tetragonal Co2WNb2Ti [I4mm] by r2SCAN+rVV10 -> density of states within about 0.4 eV of the Fermi energy 1.040 states/eV per atom
tetragonal ZnNbSc2 [P4/mmm] by PBEsol (remark: doubtful: the average over energy may be far from the value at the Fermi level itself, and can even change the other way) -> density of states within about 0.4 eV of the Fermi energy 0.916 states/eV per atom
trigonal Mo2Ta [P-3m1] by r2SCAN+SOC -> density of states within about 0.4 eV of the Fermi energy 0.524 states/eV per atom
Co6HfZrTiSi6 [Fmm2] by r2SCAN -> density of states within about 0.4 eV of the Fermi energy 0.503 states/eV per atom, ΔE_mix vs. Fmmm Co6HfZr2Si6 and Fmmm Co6HfTi2Si6 2.079 meV/atom